Computed values

1. CuCrSe2 (R3m): PBE density 5.86 g/cm³, energy above competing phases 59 meV/atom, cohesive energy 3.58 eV/atom
2. In₂Zn₂Te₅ (C2, #5): r2SCAN density 5.55 g/cm³, energy above competing phases 14 meV/atom, cohesive energy 2.63 eV/atom
3. Cs2Mn2O3N (R3): r2SCAN+rVV10 density 5.09 g/cm³, energy above competing phases 91 meV/atom, cohesive energy 4.27 eV/atom
4. CuRb₄O₂I₂ (Fmmm, #69): r2SCAN+rVV10 density 3.99 g/cm³, energy above competing phases 52 meV/atom, cohesive energy 3.16 eV/atom
5. AlFeF₅ (Immm, #71): r2SCAN+U density 3.57 g/cm³, energy above competing phases 15 meV/atom
6. L21 TiFe₂Si: PBE density 6.77 g/cm³, energy above competing phases -124 meV/atom, cohesive energy 5.61 eV/atom
7. FeCs₂SbSe₅ (C2/m, #12): r2SCAN+rVV10 density 4.39 g/cm³, energy above competing phases 82 meV/atom, cohesive energy 3.27 eV/atom
8. PtNiTa (I4mm, #107): r2SCAN density 16.48 g/cm³, energy above competing phases 3 meV/atom, cohesive energy 6.68 eV/atom, states at Fermi level 0.41 per eV per atom
9. Fr3Ra2SbBr4 (P-3m1): r2SCAN+rVV10 density 5.40 g/cm³, energy above competing phases 70 meV/atom
10. double perovskite caesium silver indium bromide: r2SCAN density 4.75 g/cm³, energy above competing phases -7 meV/atom, cohesive energy 2.84 eV/atom
11. SnSrSiO₅ (C2/c, #15): r2SCAN density 5.05 g/cm³, energy above competing phases 7 meV/atom, cohesive energy 5.73 eV/atom
12. Zr2FeCoIr4B2 (P4/mbm): r2SCAN density 13.78 g/cm³, energy above competing phases 68 meV/atom, cohesive energy 6.89 eV/atom, states at Fermi level 0.35 per eV per atom
13. Rb3V(O2)4 (I-42m): r2SCAN+U density 3.79 g/cm³
14. caesium tetrachlorogallate (I4̄2m, #121): PBE density 2.34 g/cm³, energy above competing phases 1 meV/atom, cohesive energy 3.09 eV/atom
15. ordered Cs₀.₂₅Li₀.₇₅Cl (I4̄m2, #119): r2SCAN density 2.55 g/cm³, energy above competing phases 29 meV/atom, cohesive energy 3.42 eV/atom
16. V₂BeO₄ (P2₁/c, #14): r2SCAN+U density 4.40 g/cm³, energy above competing phases 5 meV/atom